zircon-type hafnium orthosilicate, Ru$_\text{Si}$ | r²SCAN | distance from the Ru atom to its nearest neighbour, O (charge +3): 1.72 Å | displacement of the Ru atom from the lattice site (charge +3): 0.20 Å | distance from the Ru atom to its nearest neighbour, O (charge +2): 1.76 Å | displacement of the Ru atom from the lattice site (charge +2): 0.00 Å | distance from the Ru atom to its nearest neighbour, O (charge -1): 1.89 Å | displacement of the Ru atom from the lattice site (charge -1): 0.01 Å